Computed values

## B2 TaRu (Pm-3m)
TPSS results
density of states within about 0.2 eV of the Fermi energy: 1.493 states/eV per atom
average Fermi velocity: 3.105 10⁵ m/s

## L12 InAg3
BLYP results
remark: doubtful
density of states within about 0.2 eV of the Fermi energy: 0.333 states/eV per atom

## Au3Ag3Sb2 (R3m)
DFT (PBEsol) results
density of states within about 0.2 eV of the Fermi energy: 0.410 states/eV per atom

## NbMoS2Se2 (R3m)
PBE+D3(BJ) results
density of states within about 0.2 eV of the Fermi energy: 0.450 states/eV per atom

## SnNiLaH2 (P6_3/mmc), +3% uniaxial strain parallel to [0001]
DFT (r2SCAN) results
density of states within about 0.2 eV of the Fermi energy: 0.352 states/eV per atom
E_strain: 3.477 meV atom⁻¹
stress along the uniaxial loading direction (positive for tension): 2.438 GPa

## CoNi3B4 (Pm)
DFT (r2SCAN) results
density of states within about 0.2 eV of the Fermi energy: 0.494 states/eV per atom

## SnCu3 (P-6m2)
RPBE results
density of states within about 0.2 eV of the Fermi energy: 0.414 states/eV per atom

## Pb2Pt3TeS (R3m), -0.75% isotropic strain within the (0001) plane
DFT (PBE) results
density of states within about 0.2 eV of the Fermi energy: 0.284 states/eV per atom
E_strain: 0.377 meV atom⁻¹
average in-plane stress (tensile positive): -0.276 GPa

## MnFe2Ni3 (C2/m), -2% uniaxial strain along [100]
DFT (PBEsol) results
density of states within about 0.2 eV of the Fermi energy: 1.398 states/eV per atom
spin polarisation in the vicinity of the Fermi level: 2.02 %
maximum local spin moment: 2.091 μB
E_strain: 2.660 meV atom⁻¹
stress along the uniaxial loading direction (positive for tension): -3.824 GPa

## Bi4Ga4CdPt (C222), at a pressure of 4.5 GPa
DFT (PBE) results
density of states within about 0.2 eV of the Fermi energy: 0.450 states/eV per atom

## ZrTa2C3 (I4/mmm)
DFT (PBEsol) results
density of states within about 0.2 eV of the Fermi energy: 0.296 states/eV per atom
direction-averaged ω_p: 6.683 eV
basal-plane Drude plasma energy ħω_p: 6.598 eV
Drude plasma frequency for light polarized along c: 6.850 eV
direction-averaged ρλ: 9.159 10⁻¹⁶ Ω m²
in-plane ρ_0 × λ (⊥ c): 9.332 10⁻¹⁶ Ω m²

## Ba2FeNbO6 (barium ferroniobate) (P4/mmm)
DFT (r2SCAN) results
remark: not the ground state
density of states within about 0.2 eV of the Fermi energy: 0.144 states/eV per atom
spin polarisation in the vicinity of the Fermi level: -51.25 %
maximum local spin moment: 3.996 μB

## Fe4ScGd (F-43m)
DFT (PBEsol) results
density of states within about 0.2 eV of the Fermi energy: 0.989 states/eV per atom
spin polarisation in the vicinity of the Fermi level: -5.34 %
maximum local spin moment: 6.646 μB

## ordered Rh2P0.5As0.5 (R-3m)
DFT (PBEsol) results
density of states within about 0.2 eV of the Fermi energy: 0.333 states/eV per atom

## Mo3LiSe6 (P-3m1)
rVV10 results
density of states within about 0.2 eV of the Fermi energy: 0.540 states/eV per atom

## ordered Sn0.25Si0.25Ge0.5 (R3m)
DFT-LDA results
density of states within about 0.2 eV of the Fermi energy: 0.065 states/eV per atom

## Sn3Se2 (P2_1/m)
RPBE results
density of states within about 0.2 eV of the Fermi energy: 0.213 states/eV per atom

## BaSb2 (P2_1/m)
DFT (PBE) results
remark: doubtful
density of states within about 0.2 eV of the Fermi energy: 0.130 states/eV per atom

## NbV2 (P-3m1)
DFT (PBE) results
density of states within about 0.2 eV of the Fermi energy: 1.666 states/eV per atom

## TiReS4 (P-6m2)
rev-vdW-DF2 results
density of states within about 0.2 eV of the Fermi energy: 0.714 states/eV per atom

## CdSiSe2 (P-6m2), -1% uniaxial strain parallel to [0001]
DFT (PBEsol) results
density of states within about 0.2 eV of the Fermi energy: 0.249 states/eV per atom

## TaAs (tantalum monoarsenide) (Fm-3m)
SCAN results
density of states within about 0.2 eV of the Fermi energy: 0.763 states/eV per atom

## BaSi2 (barium silicide) (P6/mmm), +1% uniaxial strain parallel to [1-100]
DFT (PBEsol) results
density of states within about 0.2 eV of the Fermi energy: 0.573 states/eV per atom
E_strain: 0.271 meV atom⁻¹
stress along the uniaxial loading direction (positive for tension): 0.238 GPa

## NiCoRuTa (F-43m)
DFT (r2SCAN) results
density of states within about 0.2 eV of the Fermi energy: 0.941 states/eV per atom
average Fermi velocity: 1.985 10⁵ m/s
spin polarisation in the vicinity of the Fermi level: -52.05 %
maximum local spin moment: 1.995 μB